DFT results

At the r2SCAN level, the (11-1) surface of Rb3MoN3 (space group C2/m) shows a surface energy γ of 0.29 J m-2.
According to r2SCAN, the (001) surface of Y3S4 (space group I4/mmm) has a surface energy γ of 0.69 J m-2.
At the r2SCAN level, the (101̄4) facet of LaYN₂ (space group R3̄m) shows a surface energy γ of 0.79 J m-2.
At the r2SCAN level, the (112̄0) facet of SiO₂ (space group R32) shows a surface energy γ of 1.20 J m-2. Experiment gives SiO2 (quartz, P3121) a surface energy of 0.76 J/m² (single crystal, (11-20) face, 298 K, double cantilever cleavage).
At the r2SCAN level, the (311) facet of Na₃Zr₄Se₇ (space group C2/m) shows a surface energy γ of 0.40 J m-2.
According to r2SCAN, the (210) surface of LiCa3O (space group Pm-3m) has a surface energy γ of 0.58 J m-2.
According to r2SCAN, the (101) facet of MgCrRhS₄ (space group Imma) has a surface energy γ of 1.10 J m-2.
At the r2SCAN level, the (101̄7) facet of NdGd₃Ge₄O₁₄ (space group R3̄m) (remark: may be polar) shows a surface energy γ of 1.36 J m-2.
According to r2SCAN, the (401) facet of Cs₂SnBr₂F₂ (space group Pnma) has a surface energy γ of 0.13 J m-2.
At the r2SCAN+rVV10 level, the (101) surface of Ca2BiMnSe4 (space group P4/mmm) shows a surface energy γ of 0.62 J m-2.
At the r2SCAN level, the (010) surface of Bi3TaO7 (space group Cmcm) shows a surface energy γ of 0.53 J m-2.
At the r2SCAN level, the (101̄) facet of Sr₂LuTaS₆ (space group P2₁/c) shows a surface energy γ of 0.52 J m-2.